formula, system, method, remark, result
amorphous 1:2:1 indium-gallium-zinc oxide, "Zn atom (bonded to 4 O; 3.05 Å from the defect) at an O vacancy holding one H (charge -1; as H on metal; the missing O was bonded to 3 Ga; nearest metals In at 1.6 Å, Zn at 1.7 Å, In at 2.6 Å, Ga at 2.7 Å and Zn at 3.9 Å)", LAK on r2SCAN geometries, "such values missed their lab check; a learned potential made the glass; metals trap two of the electrons, and in HSE06 such forms are almost never as stable as charge +1", ⁶⁷Zn quadrupole coupling C_Q (eQV_zz/h) 28.8 MHz
InGaZnO4 (amorphous), "Zn atom (bonded to 4 O; 2.07 Å from the defect) at an O vacancy (charge +2; the missing O was bonded to 1 Ga and 3 Zn; nearest metals Zn at 2.1 Å, Zn at 2.1 Å, Ga at 2.1 Å, Zn at 2.3 Å and Ga at 3.1 Å)", HSE06 on r2SCAN geometries, "such values missed their lab check; a learned potential made the glass; the sign means little, as η is near 1", ⁶⁷Zn quadrupole coupling C_Q (eQV_zz/h) -23.4 MHz
amorphous In-Zn-O with In:Zn = 2:1, "Zn atom (bonded to 4 O; 3.04 Å from the defect) at interstitial H (charge -1; as H on metal; nearest metals Zn at 1.7 Å, In at 1.8 Å, Zn at 3.0 Å, In at 3.2 Å and In at 3.3 Å)", LAK on r2SCAN geometries, "such values missed their lab check; a learned potential made the glass; usually not the lowest form at this charge; the sign means little, as η is near 1", ⁶⁷Zn quadrupole coupling C_Q (eQV_zz/h) 25.5 MHz
amorphous 3:1:2 indium-gallium-zinc oxide, "Zn atom (bonded to 4 O; 2.92 Å from the defect) at interstitial H (charge -1; as a hydroxyl; nearest metals Zn at 2.5 Å, Ga at 2.6 Å, Zn at 2.6 Å, Zn at 2.6 Å and In at 2.7 Å)", r²SCAN, "such values missed their lab check; a learned potential made the glass; it may ionize in a larger cell; metals trap two of the electrons, and in HSE06 such forms are almost never as stable as charge +1; includes a lasting rearrangement of the glass", ⁶⁷Zn quadrupole coupling C_Q (eQV_zz/h) 27.6 MHz; EFG asymmetry parameter η 0.24